Be2Mg2Se3Te in R3m was studied in PBEsol (remark: doubtful), where its mean electronic dielectric constant ε∞ equals 5.933 and its direction-averaged n(0) equals 2.436.

Within PET-OMAD-S+D3(BJ) (machine-learned potential), tetragonal BaMgSe4Zr in P4/nbm, #125 is found to have an E_form of -1.36 eV atom⁻¹.

Within r²SCAN, trigonal AsBGaSb in P3m1, #156 is found to have a mean atomic volume of 20.7 A^3/atom.

tetragonal Ge2IrNi2Pd in P4mm, #99 was studied in MACE-MPA-0 (machine-learned potential), where its mean atomic volume equals 13.6 A^3/atom.